DFT results

amorphous In-Ga oxide (In:Ga = 1:5), Ga atom (bonded to 4 O; 3.87 Å from the defect) at interstitial H (charge +1; as a hydroxyl; nearest metals Ga at 2.3 Å, Ga at 2.5 Å, In at 2.5 Å, Ga at 2.6 Å and Ga at 3.0 Å) | r2SCAN meta-GGA (remark: such values missed their lab check; a learned potential made the glass) | gallium-71 quadrupolar coupling C_Q: 24.7 MHz | η (EFG): 0.55
In-Ga-Zn oxide (amorphous, 5:1:6 metal atomic ratio), hydroxyl's H at interstitial H (charge -1; with two electrons trapped on metals) | r2SCAN meta-GGA (remark: such values missed their lab check, which had only other elements; a learned potential made the glass; most sites may ionize in a larger cell; some sites aren't minima in HSE06; most sites include a lasting rearrangement of the glass; most sites are probably less stable than at charge +1) | average absolute value of C_Q(²H) across 31 sites: 0.246 MHz | minimum magnitude of the ²H quadrupolar coupling constant C_Q over 31 sites: 0.153 MHz | unsigned quadrupolar coupling C_Q of the ²H nucleus, greatest value among 31 sites: 0.296 MHz | standard deviation (1σ) of the magnitude of the ²H quadrupolar coupling constant C_Q over 31 sites: 0.041 MHz | mean magnitude of the ²H quadrupolar coupling constant C_Q over the 6 sites whose O is bonded to 2 In and 1 Zn: 0.236 MHz | size of the quadrupole coupling C_Q of ²H (mean over the 4 sites where its O is bonded to 1 In, 1 Ga and 1 Zn): 0.259 MHz
bare m-ZrO2(001) surface, ordered monolayer of the amine C18H39N (R-NH2 → RNH2*, R = octadecyl), coverage 3.73 molecules nm⁻², 1 per surface cell | BEEF-vdW on rev-vdW-DF2 geometries (remark: this kind of calculation missed its lab check; such changes were mostly too negative; the surface may rebuild to a lower form) | vacuum level shift ΔE_vac on coating, excluding band bending: -2.29 eV
hexagonal titanium (P63/mmc, No. 194), N interstitial at the 1/3⟨11-20⟩{1-100} edge dislocation, b = 1/3⟨11-20⟩, ξ ∥ [0001], gliding on (1-100), periodic images of the defect 9.2 Å apart along the line | DFT (PBEsol) | nearest-neighbor distance of N in the bulk: 2.04 angstrom | Löwdin atomic charge on N (bulk): -0.76 e
MgZnSe2 (P-4m2), Pt on Zn's site, an ordered alloy | HSE06 hybrid DFT | d_min(Pt–Se), q = -2: 2.40 angstrom | Pt dopant offset from the lattice site at q = -2: 1.29 angstrom
a-InGaZnO4 (cooling rate 3 K/ps), O atom (bonded to 1 In, 1 Ga and 1 Zn; 3.37 Å from the defect) at an O vacancy (charge +2; the missing O was bonded to 2 In and 1 Ga; nearest metals In at 2.0 Å, Ga at 2.1 Å, Ga at 2.5 Å, In at 2.7 Å and Ga at 3.3 Å) | LAK on r2SCAN geometries (remark: such values missed their lab check; a learned potential made the glass) | ¹⁷O quadrupolar coupling constant C_Q: 3.97 MHz
cubic SrTiO3 (Pm-3m) with Ge on 6.25% of the Ti sites (1.0×10²¹ cm⁻³), periodic array of neutral dopants, at the undoped r2SCAN lattice, no spin-orbit coupling | TASK on r2SCAN geometries (remark: not checked against measurements) | conduction band velocity normalized to the undoped band's at the level one electron per dopant would reach (corrected for the dopant array's band folding): 1 | fraction of spectral weight remaining in the unfolded conduction band at the one-electron-per-dopant filling level: 75 % | projection of the conduction band onto Ge atoms at the Fermi energy for one electron per dopant atom: 0.0 % | projection of the pristine host conduction band onto the atom the dopant replaces, at the Fermi energy assuming one electron per dopant: 6.0 %
SiO2/Si(001) interface, O atom (bonded to 2 Si at 1.61 to 1.62 Å with an angle of 136°; 3.6 Å from the defect's centre; 0.3 Å into the Si from the interface) at B on Si's site with added H (charge 0; 3.5 Å into the Si from the interface) in a stack | PBEsol ΔSCF on HSE06 geometries (remark: atoms' shifts narrowly missed their lab check; one small model of the interface; includes this model's interface dipole) | O 1s binding energy shift relative to the average inside the defect-free amorphous SiO2: -0.90 eV | initial-state term of the O 1s XPS chemical shift, measured from the mean peak position within the amorphous SiO2 layer of the model without the defect: 0.03 eV | final-state relaxation component of the oxygen 1s photoemission shift from the average line inside the amorphous SiO2 before the defect is introduced: -0.93 eV
the aqueous cleavage of the In-As bond of In(OH)2(H2O)-AsH2 (a cluster model of InAs) by acid hydrolysis with H3O⁺, 3 further explicit waters, etchant at 1 mol/L, hydrolysis | ωB97M-V/C-PCM//B3LYP-D4 (remark: this method missed its lab check; includes the metal's uptake of water; the metal may hold too few waters) | free energy of the first TS referenced to the isolated reactants, 3 H transferred, T = 25 °C: 58.0 kJ/mol | ΔG(intermediate) vs. separated reactants (bond intact, no new ligand on the metal except H2O, 25 °C): -1.0 kJ/mol | Gibbs free energy of TS2 (In–As bond cleavage) relative to the separated reactants at 25 °C: 15.2 kJ/mol | relative free energy of the product complex (PC) at 25 °C, with the sum of the isolated reactants set to zero: 0.6 kJ/mol
SiCl4 adsorbed on Si-terminated PtSi(011) (axes b < a < c) precovered with 3.8 CH2CHCH2 per nm², supercell area of 1.58 nm² | rev-vdW-DF2 | net Bader charge of the adsorbate: -0.02 e | work-function difference between the surface with and without the adsorbate: 0.00 eV | wavenumber of the stiffest harmonic adsorbate mode: 588 cm-1
zirconium substituted for silicon at the coincidence interface between silicon-terminated CoSi2(111) and tantalum-terminated WC-structured TaN(0001), solute on an Si site, 2.5 Å from the interface, 0.86 nm²/solute, 7:12 matched surface cells, rotated 10.9°, TaN strained by -2.2%/-2.2% | r2SCAN meta-GGA (remark: not checked against measurements; an idealized interface, with no sites tried inside the TaN) | solute segregation energy, referenced to a substitutional site in bulk CoSi2 (negative values favour segregation): -0.24 eV
rutile germania (P42/mnm, No. 136), N dopant on an O site (NO), spin-polarized, total moment 0 μB at charge state +5 and 1 μB at charge state +4, not the lowest-energy structure but a metastable one at charge state +4 | r2SCAN meta-GGA (remark: it has rearranged away from the named sites; the same atoms are lower as another defect; an unsure charge correction) | mass-weighted atomic displacement between the relaxed +5 and +4 charge states: 2.24 amu^½ Å | max. atomic displacement, +5/+4: 0.21 angstrom